According to PBEsol ΔSCF on r2SCAN+rVV10 geometries, a Cl atom (bonded to Al of the surface) of reacted TiCl4 (split into Cl3Ti (on Al and O) and Cl (on Al)) on clean a-Al₂O₃ slab (surface concentration Γ = 0.90 nm⁻²) (remark: its lab check passed, but had no case like this; one small patch, and a learned potential made the glass; other products may be lower) has a Cl 2p3/2 BE (vs. E_vac of the adsorbate-free surface, one-point calibration to experiment) of 204.28 eV.
At the r2SCAN ΔSCF on r2SCAN+rVV10 geometries level, a Cl atom (bonded to Ti, and to Hf of the surface) of intact adsorbed TiCl4 on HfO₂ (amorphous, 6.7 surface OH per nm²) (surface concentration Γ = 0.84 nm⁻²) (remark: its lab check passed, but had no case like this; one small patch, and a learned potential made the glass; a bond of the surface opens) shows a Cl 2p3/2 BE (vs. E_vac of the adsorbate-free surface, one-point calibration to experiment) of 203.17 eV.
According to PBEsol ΔSCF on r2SCAN+rVV10 geometries, a Cl atom (bonded to Zr, and to Ti of the surface; Cl-Zr 2.77 Å, Cl-surface Ti 2.64 Å; one of 2 alike) of intact adsorbed ZrCl4 on bare TiSi₂ (001) substrate (C54 phase) (surface concentration Γ = 0.64 nm⁻²) (remark: its lab check passed, but had no case like this; the thin slab distorts; the surface is metastable, as it has a lower form; partly dissociated, with a bond stretched by over 18%) has a Cl 2p3/2 core-level binding energy (CLBE, Fermi-level reference, aligned to one measured peak) of 198.71 eV.
At the RPBE ΔSCF on r2SCAN+rVV10 geometries level, a Cl atom (bonded to 3 Cu of the surface) of reacted MoOCl4 (split into Cl3MoO (on Cu) and Cl (on Cu)) on bare Cu(111) slab (surface concentration Γ = 1.14 nm⁻²) (remark: its lab check passed, but had no case like this; other products may be lower) shows a Cl 2p3/2 core-level binding energy (CLBE, Fermi-level reference, aligned to one measured peak) of 198.28 eV.